Calculated properties

| Formula | Space group | Case | Method | Remark | Result |
|---|---|---|---|---|---|
| NiMo$_4$Ta$_5$(110) surface | No. 123 | d$_{slab}$ = 9.0 Å | BEEF-vdW | - | vacuum work function 4.81 eV |
| Sr5Zn6 | C2/m | Mg substituting for Zn (site 3 of 3), 1 in 18 | DFT-PBEsol | - | DOS within ~0.4 eV of E$_F$ 0.831 states/eV per atom |
| CuAg$_3$ | - | (110) slab, t$_{film}$ ≈ 8 Å, surface ∥ parent {100}_cubic, outermost Ag → Au | DFT-r2SCAN | - | vacuum work function 4.82 eV |
| Co$_6$Ru$_3$InMg$_2$C$_3$ | No. 12 | - | DFT-r2SCAN | doubtful: it includes the strain energy of another functional's geometry | formation energy referenced to the P4/mmm phases of MgRuCo$_2$C and InRuCo$_2$C -8.414 meV/atom |
| VNbO$_4$ | No. 63 | - | optB88-vdW | - | theoretical E$_g$ 0.00 eV |
| CdPb$_2$SSe$_2$ | No. 44 | - | rVV10 | - | theoretical E$_g$ 0.27 eV |
| ordered Mg$_{0.5}$Zn$_{1.5}$LaAl$_2$ | No. 115 | Mg$_{La}^{0}$, periodic cell with 30 atoms | optPBE-vdW | - | DOS within ~0.4 eV of E$_F$ 0.378 states/eV per atom |
| Mg2ZrSc5Ru4 | I4/mmm | - | PET-MAD-S 1.6 (machine-learned potential) | - | bulk modulus K 76 GPa |
| Ta$_2$Si | No. 140 | Ti$_{Si}$, 1 of 8 replaced | HSE03 | - | DOS within ~0.4 eV of E$_F$ 0.567 states/eV per atom |
| Nb$_3$CN$_2$ | No. 4 | H$_{N}$ (site 1 of 2), 1 of 8 replaced | DFT-HSE06 | - | energy of substitution 2.39 eV |
| GaPt$_6$Ba$_2$Ge | No. 166 | Ge$_{Pt}^{0}$, 30-atom host supercell, chemical potentials taken from the elemental phases | DFT-HSE06 | doubtful: it includes the strain energy of another functional's geometry | formation energy 0.89 eV |
| RhFe$_4$Cr | No. 216 | Fe$_{Rh}^{0}$, 24-atom host supercell, chemical potentials taken from the elemental phases | DFT-HSE06 | doubtful: it includes the strain energy of another functional's geometry | formation energy -0.73 eV |
| LaAu2ZnGa | I-4m2 | (100) surface, 6.5 Å film | DFT-HSE06 | - | theoretical E$_g$ 0.00 eV |
| Ta$_4$SrLi$_3$O$_{12}$ | No. 204 | Au$_{Li}$, 1 of 6 replaced | DFT-PBEsol | - | energy of substitution 5.33 eV |
| Co$_2$Fe$_3$ | No. 123 | - | DFT-HSE06 | - | magnetic moment 2.49 μB/atom |
| Sn$_3$In$_3$Se$_8$ | No. 166 | Cl$_{Se}$ (next to 1 In and 3 Sn), 1 of 16 replaced | DFT-r2SCAN | - | energy of substitution -1.46 eV |
| Nb$_2$AlYO$_8$ | No. 5 | - | DFT-r2SCAN | - | bulk modulus K 200 GPa |
| orthorhombic Y₂SeSTe | Imm2 | - | DFT (LDA) | - | bulk modulus K 48 GPa |
| ordered LaFeGe$_{0.5}$Si$_{0.5}$ | No. 99 | Fe$_{i}^{0}$, 24-atom host supercell, chemical potentials taken from the elemental phases | DFT-r2SCAN | - | formation energy 2.32 eV |
| Y$_6$SiTe$_3$S$_2$ | No. 12 | V$_{Y}^{0}$ (site 2 of 2), 36-atom host supercell, chemical potentials taken from the elemental phases | DFT-r2SCAN | - | formation energy 2.11 eV |
| Hf2GeSiO8 | C2 | neutral Hf vacancy (site 1 of 2), 24-atom cell, from the pure elements | DFT-r2SCAN | - | formation energy 17.91 eV |
| BiSnAg$_4$ | No. 216 | Sb$_{Bi}$, 1 of 4 replaced | optB88-vdW | - | DOS within ~0.4 eV of E$_F$ 0.335 states/eV per atom |
| KNO$_2$(001) surface | No. 14 | d$_{slab}$ = 16.8 Å | DFT-r2SCAN | - | theoretical minimum vertical band gap 2.942 eV |
| InFe$_2$Hf$_3$ | No. 123 | Hf$_{i}^{0}$, 24-atom host supercell, chemical potentials taken from the elemental phases | AM05 | doubtful: it includes the strain energy of another functional's geometry | formation energy 6.45 eV |
| Pd$_4$MnTi$_3$ | No. 123 | - | PET-OMat-S (machine-learned potential) | - | softest optical mode frequency at q = 0 (negative if unstable) 55.17 cm⁻¹ |
| RuV$_7$ | No. 139 | - | r2SCAN+SOC | doubtful: it includes the strain energy of another functional's geometry | heat of formation -0.20 eV/atom |
| NbIrIn | P-62m | (10-10) surface, 6.7 Å film | DFT-PBEsol | - | vacuum work function 4.43 eV |
| η2-CuAl | - | Hg$_{Al}$ (next to 3 Al and 8 Cu), x_Hg = 5% | DFT-HSE06 | - | DOS within ~0.4 eV of E$_F$ 0.187 states/eV per atom |
| Al$_3$NiPtCo | No. 123 | Au$_{Pt}$, 1 of 8 replaced | DFT-r2SCAN | - | unit-cell parameter a 2.832 Å |
| YRu2Ge2 | I4/mmm | As substituting for Ge, 1 in 10 | DFT-r2SCAN | - | DOS within ~0.4 eV of E$_F$ 0.462 states/eV per atom |
| CsHgBrI2 | P21/m | - | DFT (LDA) | doubtful | orientationally averaged effective hole mass (harmonic average) 1.862 m₀ |
| AlIn$_2$P$_3$(010) surface | No. 8 | d$_{slab}$ = 12.2 Å | HSE12 | - | valence band maximum below the vacuum level 5.97 eV |